Within rev-vdW-DF2, Ge4SSe4Te3 in P1, triclinic (remark: doubtful: the cell and its end members may not have kept one structure) is found to have a ΔH_mix relative to GeSSe (P21/c) and GeTeSe (P21/c) of 4.915 meV atom⁻¹.